Simulation summary

Task: estimate the DFT-r2SCAN result for an O atom (bonded to 4 In; 3.82 Å from the defect) at interstitial H (charge -1; as a hydroxyl; nearest metals Zn at 2.4 Å, Ga at 2.5 Å, In at 2.5 Å, In at 2.8 Å and Ga at 3.2 Å) in low-density amorphous InGaZnO₄ (5.53 g/cm³) (remark: not checked against measurements; a learned potential made the glass; metals trap two of the electrons, and in HSE06 such forms are almost never as stable as charge +1; includes a lasting rearrangement of the glass; without the cell's charged background, about 0.2 eV higher per unit of positive charge; with the core hole its sign may differ).
Answer: initial-state ΔBE(O 1s) vs. the O mean in the defect-free film -0.06 eV and O 1s BE shift (initial state only, same atom, defective minus pristine) 0.10 eV

Task: estimate the rev-vdW-DF2 result for the band of the scissor of SiH2 bonded to Ge and Si (one mode per cell) at the reacting site after the step Si2H6(g) → Si2H5* + H* (at the two atoms of one dimer (bare Si and bare Ge)) on (001) face of silicon (2×1 structure, rest of the surface covered with H) (2.4 nm² cell) (remark: not checked against measurements; the product may have lower forms).
Answer: infrared intensity per cell for polarization perpendicular to the surface 11 km/mol

Q: What does ωB97M-V//ωB97X-D3(BJ) give for gaseous MoCl3⁺ (cation of: molybdenum trichloride)?
A: The ground state multiplicity M is 3.

Task: estimate the harmonic transition-state theory on optB88-vdW//rev-vdW-DF2 result for the reaction Ta((CH3)3CNH)(NH2)* → Ta((CH3)3CNH2)(NH)* on N-terminated ε-TaN(10-11) (remark: the same calculation in rev-vdW-DF2 missed its lab check on barriers).
Answer: log10 of the forward rate coefficient in s⁻¹ at 200 °C -4.0, log10 of the forward rate coefficient in s⁻¹ at 300 °C -0.9, log10 of the forward rate coefficient in s⁻¹ at 400 °C 1.3 and decadic logarithm of the backward rate coefficient in s⁻¹ at 300 °C 1.9

Task: estimate the DFT-HSE06 result for C on O's site next to a vacancy of O in monoclinic HfO2 (P21/c) (charge +1, spin 1/2, on the O site with 4 Hf at a mean 2.20 Å and the O site with 3 Hf at a mean 2.08 Å, about C1 symmetry, nucleus: O with 4 Hf at 2.14 to 2.26 Å, 2.59 Å from the atom with the most spin) (remark: this charge is never the stable one).
Answer: ¹⁷O principal hyperfine coupling constant (smallest in magnitude) -18.5 MHz, oxygen-17 hyperfine interaction tensor eigenvalue with the middle absolute value -18.7 MHz, principal component of A(¹⁷O) with the largest absolute value -47.8 MHz and core correction A1c to the ¹⁷O Fermi-contact hyperfine coupling 7.64 MHz

Task: estimate the r²SCAN+rVV10 result for a freestanding (001)-oriented ZrO₂ thin film 6 cation layers thick, cut from the ferroelectric orthorhombic Pca2_1 phase (polar axis c, bare, faces named by its polarization as cut) (remark: not checked against measurements).
Answer: E_rel of the parent crystal (reference: bulk monoclinic P21/c) 34.8 meV per cation

Q: What does r²SCAN+rVV10 give for W(CO)6 adsorbed on bare NiSi(010), in the setting Pnma, whose b is the shortest axis (coverage 0.89 per nm², intact) (remark: the thin slab distorts; the surface is metastable, as it has a lower form; a bond of the surface opens)?
A: The d_min(C_ads-Ni_surf) is 1.88 Å, the d_min(C_ads-Si_surf) is 1.85 Å, the d_min(O_ads-Si_surf) is 1.78 Å, the largest change in W-C bond length on adsorption is 0.311 Å and the largest change in C-O bond length on adsorption is 0.159 Å.

Q: What does r²SCAN+rVV10 give for trifluoroacetylacetone (enol) adsorbed on bare Ru(0001) (coverage 0.99 per nm², intact)?
A: The distortion energy of the surface on adsorption is 0.24 eV, the E_def(adsorbate) is 2.52 eV, the interaction energy of adsorbate and substrate frozen in their adsorbed geometries is -5.24 eV and the nonlocal correlation contribution to the adsorption energy (dispersion) is -0.84 eV.

Task: estimate the DFT-r2SCAN result for a hydrogen interstitial adjacent to lanthanum substituting for aluminum in alpha-Al₂O₃ (charge -1, C1 symmetry, local vibrational mode: the 2nd highest of 3).
Answer: fractional contribution of the defect's hydrogen atom to the kinetic energy of the mode 0.95, squared amplitude of the normalised mass-weighted eigenvector on one O atom at a distance of 2.10 Å from the defect H 0.02 and inclination to the c axis of the motion of the hydrogen atom in the defect 79 °

Q: What does transition-state theory with Eckart tunneling on r²SCAN-D4//ωB97X-D3(BJ) give for the gas-phase ligand exchange BBr3 + SiH2Cl2 → BBr2Cl + SiH2BrCl (remark: not checked against measurements)?
A: The log₁₀[k∞(100 °C)/(cm³ molec⁻¹ s⁻¹)] is -30.3, the log₁₀[k∞(200 °C)/(cm³ molec⁻¹ s⁻¹)] is -27.0, the log₁₀[k∞(300 °C)/(cm³ molec⁻¹ s⁻¹)] is -24.8 and the log₁₀[k∞(400 °C)/(cm³ molec⁻¹ s⁻¹)] is -23.3.

Task: estimate the rev-vdW-DF2//r²SCAN+rVV10 result for Hf(OMe)4 adsorbed on amorphous SiO2 with 4.1 OH per nm² (coverage 0.69 per nm², intact) (remark: the same calculation in r2SCAN+rVV10 missed its lab check; one small patch, and a learned potential made the glass; counts from the monomer, though the vapour can be largely dimers; the surface is metastable, as it has a lower form).
Answer: E_ads (negative for stable adsorption) -1.18 eV

Q: What does HSE06 + Boltzmann transport with a constant mean free path give for orthorhombic Pd₂YSi (No. 62) (r2SCAN structure, axes c < b < a) (remark: the same calculation in r2SCAN missed its lab check; so anisotropic that a polycrystal's value can lie far from the mean)?
A: The low-field ordinary Hall constant at 295 K for a field applied along the a direction (positive if hole-like) is -3.66 ×10⁻¹⁰ m³/C, the ordinary Hall coefficient for B ∥ b and ωcτ ≪ 1 at 295 K (RH < 0 for electrons) is 2.88 ×10⁻¹⁰ m³/C, the low-field ordinary Hall coefficient RH at 295 K for B ∥ c is -8.32 ×10⁻¹⁰ m³/C and the direction-averaged ordinary low-field Hall coefficient RH at 295 K (negative for electrons) is -3.03 ×10⁻¹⁰ m³/C.